DFT results

At the HISS level, a •N≡Al2Ga center near the Si$_3$N$_4$ interface with polar Al$_{0.25}$Ga$_{0.75}$N surfaces (0.8 Å into the Al0.25Ga0.75N from interface 2, the N face, (000-1), of Al0.25Ga0.75N against Si3N4, total charge 0, reaction: N-H + H′2 → N-H′ + HH′) (remark: one path at one site in one model; an end point may not be fully relaxed; more than one step, with one saddle converged; not checked against measurements) shows an E$_{TS}$ − [E(neutral passivated site) + E(H$_2$, gas)] of 1.45 eV. According to RPBE, a Si dangling bond (backed by two Si and one O) near the interface of HfO2/SiO2 on Si(001) (0.6 Å into the Si from interface 1, the upper (001) face of Si against SiO2, total charge 0, reaction: Si-H + H′2 → Si-H′ + HH′) (remark: one path at one site in one model; more than one step, with one saddle converged; the same calculation in HSE06 missed its lab check) has an E$_{TS}$ − [E(neutral passivated site) + E(H$_2$, gas)] of 2.55 eV. At the r2SCAN meta-GGA level, an N dangling bond (backed by three Ga) near the interface of SiO2 on the polar faces of GaN (1.0 Å into the GaN from interface 2, the N face, (000-1), of GaN against SiO2, total charge 0, reaction: among the atoms of N-H + H′2, a step that breaks H-H and forms N-H and Si-H) (remark: one path at one site in one model; a more direct path may be much lower; not checked against measurements) shows an E$_{TS}$ − [E(neutral passivated site) + E(H$_2$, gas)] of 2.27 eV. At the r2SCAN+rVV10 level, an O dangling bond (backed by one Hf) near the interface of amorphous HfO2 on monolayer WS2 (1.4 Å into the amorphous HfO2 from interface 1, total charge 0, reaction: O-H + H′2 → O-H′ + HH′) (remark: one path at one site in one model; more than one step, with one saddle converged; not checked against measurements) shows an E$_{TS}$ − [E(neutral passivated site) + E(H$_2$, gas)] of 1.56 eV. At the r2SCAN meta-GGA level, an O dangling bond (backed by one Si) near the interface of SiO2 on Si(001) (3.8 Å into the amorphous SiO2 from interface 1, total charge 0, reaction: O-H + H′2 → O-H′ + HH′) (remark: one path at one site in one model; the same calculation in HSE06 missed its lab check) shows an E$_{TS}$ − [E(neutral passivated site) + E(H$_2$, gas)] of 2.81 eV and an energy of the final state with respect to the neutral passivated site alone and a free H$_2$ molecule of 0.00 eV. At the RPBE level, a Si dangling bond back-bonded to three Si atoms near the Al$_2$O$_3$/Si(001) interface (0.9 Å into the Si from interface 1, the upper (001) face of Si against Al2O3, total charge 0, reaction: Si-H + H′2 → Si-H′ + HH′) (remark: one path at one site in one model; more than one step, with one saddle converged; the same calculation in HSE06 missed its lab check) shows an E$_{TS}$ − [E(neutral passivated site) + E(H$_2$, gas)] of 2.19 eV. According to r2SCAN meta-GGA, a •N≡Si2Ga center near the Si$_3$N$_4$ interface with polar GaN surfaces (1.3 Å into the amorphous Si3N4 from interface 1, the Ga face, (0001), of GaN against Si3N4, total charge 0, reaction: N-H + H′2 → N-H′ + HH′) (remark: one path at one site in one model; an end point may not be fully relaxed; more than one step, with one saddle converged; not checked against measurements) has an E$_{TS}$ − [E(neutral passivated site) + E(H$_2$, gas)] of 2.36 eV. According to HSE06 hybrid DFT, a Si dangling bond backed by two C and one N near the nitrided SiO$_2$/4H-SiC(11$\bar{2}$0) interface (0.6 Å into the 4H-SiC from interface 1, total charge 0, reaction: Si-H + H′2 → Si-H′ + HH′) (remark: one path at one site in one model; an end point may not be fully relaxed; this method missed its lab check) has an E$_{TS}$ − [E(neutral passivated site) + E(H$_2$, gas)] of 2.66 eV and an energy of the final state with respect to the neutral passivated site alone and a free H$_2$ molecule of 0.86 eV.